Compound & Case & Functional & Local spin population from Voronoi analysis [electrons] & s contribution to the site's PAW-sphere spin magnetisation [electrons] & Integrated p spin density inside the atomic PAW sphere [electrons] & Atomic d spin population ρ$_{d}$ (PAW sphere) [electrons] & Atomic f spin population ρ$_{f}$ (PAW sphere) [electrons] \\
\hline
baddeleyite-type HfO$_{2}$ & (Ta$_{\mathrm{Hf}}$–Zr$_{\mathrm{Hf}}$) defect complex, charge -1, spin 1, about C1 symmetry, nucleus: Ta with 7 O at 2.10 to 2.26 Å, part of the defect and with the most spin & HSE06 hybrid DFT & 1.242 & 0.126 & 0.003 & 1.192 & 0.002 \\